Calculated properties

1. Ba₃P₄O₁₃ (P1̄, triclinic): r²SCAN rms displacement of Ba along the a axis at 298 K 0.095 Å, rms displacement of Ba along the b axis at 298 K 0.109 Å, r.m.s. amplitude of thermal vibration of Ba along the c-axis at T = 298 K 0.108 Å, rms displacement of P along the a axis at 298 K 0.088 Å, rms displacement of P along the b axis at 298 K 0.088 Å, r.m.s. amplitude of thermal vibration of P along the c-axis at T = 298 K 0.094 Å
2. Mg₂ZnN₂ (C2/m, monoclinic): r²SCAN rms displacement of Mg along the a axis at 298 K 0.086 Å, rms displacement of Mg along the b axis at 298 K 0.073 Å, r.m.s. amplitude of thermal vibration of Mg along the c-axis at T = 298 K 0.086 Å, rms displacement of Zn along the a axis at 298 K 0.093 Å, rms displacement of Zn along the b axis at 298 K 0.101 Å, r.m.s. amplitude of thermal vibration of Zn along the c-axis at T = 298 K 0.087 Å
3. Na₂Si₂O₅ (P2₁/c, monoclinic): r²SCAN rms displacement of Na along the a axis at 298 K 0.110 Å, rms displacement of Na along the b axis at 298 K 0.113 Å, r.m.s. amplitude of thermal vibration of Na along the c-axis at T = 298 K 0.113 Å, rms displacement of Si along the a axis at 298 K 0.074 Å, rms displacement of Si along the b axis at 298 K 0.073 Å, r.m.s. amplitude of thermal vibration of Si along the c-axis at T = 298 K 0.081 Å
4. Ta12O29 (C2/m): r²SCAN rms displacement of Ta along the a axis at 298 K 0.060 Å, rms displacement of Ta along the b axis at 298 K 0.056 Å, r.m.s. amplitude of thermal vibration of Ta along the c-axis at T = 298 K 0.060 Å, rms displacement of O along the a axis at 298 K 0.087 Å, rms displacement of O along the b axis at 298 K 0.088 Å, r.m.s. amplitude of thermal vibration of O along the c-axis at T = 298 K 0.087 Å
5. VCoAs (Pnma, orthorhombic): r²SCAN rms displacement of As along the a axis at 298 K 0.059 Å, rms displacement of As along the b axis at 298 K 0.057 Å, r.m.s. amplitude of thermal vibration of As along the c-axis at T = 298 K 0.059 Å
6. RbYbO₂ (R3̄m, rhombohedral): r²SCAN r.m.s. amplitude of thermal vibration of Rb along the c-axis at T = 298 K 0.099 Å, √⟨u_⊥c²⟩ of Rb at 298 K 0.104 Å, r.m.s. amplitude of thermal vibration of Yb along the c-axis at T = 298 K 0.074 Å, √⟨u_⊥c²⟩ of Yb at 298 K 0.061 Å, r.m.s. amplitude of thermal vibration of O along the c-axis at T = 298 K 0.083 Å, √⟨u_⊥c²⟩ of O at 298 K 0.078 Å
7. Cu2ZnSnS4 (I-4): r²SCAN r.m.s. amplitude of thermal vibration of S along the c-axis at T = 298 K 0.095 Å, √⟨u_⊥c²⟩ of S at 298 K 0.094 Å
8. SrMnPF (P4/nmm, tetragonal): r²SCAN r.m.s. amplitude of thermal vibration of Sr along the c-axis at T = 298 K 0.089 Å, √⟨u_⊥c²⟩ of Sr at 298 K 0.088 Å, r.m.s. amplitude of thermal vibration of Mn along the c-axis at T = 298 K 0.091 Å, √⟨u_⊥c²⟩ of Mn at 298 K 0.080 Å, r.m.s. amplitude of thermal vibration of P along the c-axis at T = 298 K 0.086 Å, √⟨u_⊥c²⟩ of P at 298 K 0.085 Å
9. Rb₂AgHg₂Cl₈ (C2/m, monoclinic): r²SCAN+rVV10 rms displacement of Hg along the a axis at 298 K 0.141 Å, rms displacement of Hg along the b axis at 298 K 0.229 Å, r.m.s. amplitude of thermal vibration of Hg along the c-axis at T = 298 K 0.169 Å, rms displacement of Cl along the a axis at 298 K 0.151 Å, rms displacement of Cl along the b axis at 298 K 0.206 Å, r.m.s. amplitude of thermal vibration of Cl along the c-axis at T = 298 K 0.170 Å
10. zircon-type HoAsO₄: r²SCAN r.m.s. amplitude of thermal vibration of Ho along the c-axis at T = 298 K 0.057 Å, √⟨u_⊥c²⟩ of Ho at 298 K 0.066 Å, r.m.s. amplitude of thermal vibration of As along the c-axis at T = 298 K 0.052 Å, √⟨u_⊥c²⟩ of As at 298 K 0.066 Å, r.m.s. amplitude of thermal vibration of O along the c-axis at T = 298 K 0.075 Å, √⟨u_⊥c²⟩ of O at 298 K 0.095 Å
11. Rb₂Ba₃Cu₂Sb₂S₁₀ (C2/m, monoclinic): r²SCAN+rVV10 rms displacement of S along the a axis at 298 K 0.142 Å, rms displacement of S along the b axis at 298 K 0.116 Å, r.m.s. amplitude of thermal vibration of S along the c-axis at T = 298 K 0.120 Å
12. CaB2O2(OH)4 (C2/c): r²SCAN rms displacement of B along the a axis at 298 K 0.085 Å, rms displacement of B along the b axis at 298 K 0.088 Å, r.m.s. amplitude of thermal vibration of B along the c-axis at T = 298 K 0.074 Å, rms displacement of O along the a axis at 298 K 0.098 Å, rms displacement of O along the b axis at 298 K 0.099 Å, r.m.s. amplitude of thermal vibration of O along the c-axis at T = 298 K 0.097 Å